[r2SCAN shifted to the HSE06 gap] Rb2Pu2O5 (space group P4/mmm): calculated onset above band gap = 0.38 eV, onset of direct absorption at 10 per μm = 3.21 eV, direct absorption at 589 nm = 0.00 per μm, efficiency of an ideal solar cell 0.5 μm thick by direct absorption = 7.6 %
[r2SCAN+rVV10 shifted to the HSE06 gap] BaGaSb3 (space group Cc): calculated onset above band gap = 0.13 eV, onset of direct absorption at 10 per μm = 1.50 eV, direct absorption at 589 nm = 47 per μm, efficiency of an ideal solar cell 0.5 μm thick by direct absorption = 29.4 %